Simulation summary

DFT (r2SCAN) run on TiScN2 (R-3m) finished: Sc-3d N(E_F) per eV per Sc atom = 0.25, Ti-3d N(E_F) per eV per Ti atom = 0.84, N-2p N(E_F) per eV per N atom = 0.091